Simulation summary

amorphous SiO2 with 4.1 OH/nm², reaction O-H* + Ru(chd)(CO)3 → O-Ru(CO)3(chd·H)* (Ru(chd)(CO)3 = tricarbonyl(1,3-cyclohexadiene)ruthenium) at a full inhibitor layer of bis(dimethylamino)dimethylsilane (bound by SiMe2(NMe2)2 + H* → SiC4H12N* + C2H7N; 2.1 per nm²), less one molecule per cell,, 1.45 nm² slab cell, gas phase at 10 Pa; transition-state theory on rev-vdW-DF2//r2SCAN+rVV10 (remark: not checked against measurements; an unconfirmed saddle; one patch of a glass that a learned potential made; the product can fall back, so it assumes a further step that takes 1 s; the reference layer relaxed to a lower form; the slab has a lower form; with estimated vibrations); log10 of the net rate per site in s⁻¹, ignoring competing reactions (150 °C) -17.1; log10 of the net rate per site in s⁻¹, ignoring competing reactions (250 °C) -16.8; log10 of the net rate per site in s⁻¹, ignoring competing reactions (350 °C) -16.6